a free-standing (111) film of 4 cation layers cut from cubic (Fm-3m) ZrO2 (bare, held to its symmetry) was studied in r2SCAN+rVV10 (remark: this method missed its lab check; keeps its phase only while its symmetry is held), where its cation interlayer relaxation Δd_1,2 vs. bulk (counted from the surface inward, top and bottom averaged) equals -1.6 % and its cation interlayer relaxation Δd_2,3 vs. bulk (counted from the surface inward, top and bottom averaged) equals 0.7 %.

Within r2SCAN+rVV10, a freestanding (010)-oriented monoclinic Hf0.5Zr0.5O2 (P21/c) thin film with a thickness of 2 cation layers (bare, with alternating planes of hafnium and zirconium) (remark: this method missed its lab check; it may have no barrier to the lower form; only metastable) is found to have an interlayer relaxation between cation layers 1 and 2 relative to the bulk (numbered from the surface with the higher vacuum level) of -0.8 %.

a slab model of the tetragonal HfO2 (101) surface (P42/nmc, free-standing, 5 cation layers) (planes indexed using lattice constants 3.6, 3.6, 5.2 Å, after adsorption of 4 H2O on each face of the 45 Å² cell) was studied in r2SCAN+rVV10 (remark: not checked against measurements; it may have no barrier to the lower form; some molecules are loosely bound and turn easily; sensitive to the arrangement of H; only metastable), where its interlayer relaxation between cation layers 1 and 2 relative to the bulk (numbered from the surface with the higher vacuum level) equals 0.7 %, its interlayer relaxation between cation layers 2 and 3 relative to the bulk (numbered from the surface with the higher vacuum level) equals 0.3 %, its interlayer relaxation between cation layers 3 and 4 relative to the bulk (numbered from the surface with the higher vacuum level) equals 0.2 % and its interlayer relaxation between cation layers 4 and 5 relative to the bulk (numbered from the surface with the higher vacuum level) equals 0.2 %.